Calculated properties

DFT (PBEsol) gives Al₄ZnAs₄S (R3m) (+1.6% biaxial strain in the (0001) plane) (remark: doubtful) an εs of 11.7.
r²SCAN+D3(BJ) gives orthorhombic calcium metagermanate perovskite (-2.25% biaxial strain in the (100) plane, other dimensions held) a calculated band-gap energy of 3.54 eV.
SOGGA predicts that LaRuIrGa2 (I-4m2) has an average DOS within approximately ±0.2 eV of the Fermi level of 0.443 states/eV per atom.
GFN1-xTB (tight binding) predicts that CGeSi4 (P3m1) has an elastic tensor component C11 of 67.34 GPa, an elastic tensor component C12 of 138.6 GPa, an elastic tensor component C13 of 54.47 GPa, an elastic tensor component C33 of 202.2 GPa and an elastic tensor component C44 of 31.37 GPa.
DFT-LDA gives MgAu₄Sn intermetallic (F4̄3m) a Poisson's ratio νH in the Hill approximation of 0.389, an aggregate compressional wave velocity VP of 3.632 km s⁻¹, an isotropic aggregate VS of 1.550 km s⁻¹ and a Debye temperature ΘD from the average sound velocity of 195.3 K.
HSE06 hybrid DFT gives Zr₂WIn intermetallic (P4/mmm) an elastic tensor component C13 of 98.20 GPa, an elastic tensor component C33 of 158.1 GPa, an elastic tensor component C44 of 47.45 GPa, a Poisson's ratio νH in the Hill approximation of 0.322, an aggregate compressional wave velocity VP of 4.537 km s⁻¹ and an isotropic aggregate VS of 2.324 km s⁻¹.
DFT-LDA gives TiSnTe4 (P3m1) (-0.75% biaxial strain in the (0001) plane) a mean atomic volume of 27.3 Å^3/atom.
PBEsol+D3(BJ) gives MgLuPO (R3̄m) a hole effective mass (harmonic mean over directions) of 0.590 m_0.
GW (G₀W₀@r²SCAN) predicts that Tl2FBr (R-3m) has a calculated smallest direct gap of 3.596 eV.
PET-OMAD-S (machine-learned potential) predicts that Ge₂SnTeS₃ (Cm) has an E_f of -0.24 eV per atom.
WC gives InGaAl₂N₄ (indium gallium aluminum nitride) (Cm) a mean atomic volume of 12.0 Å^3/atom.
HSE06 hybrid DFT gives ZnTiO₃ (zinc metatitanate) (R3c) (on the lattice of ZnSnO3) a calculated smallest direct gap of 4.840 eV. In the lab, unstrained ZnTiO3 (R-3) shows a band gap of 3.1 eV.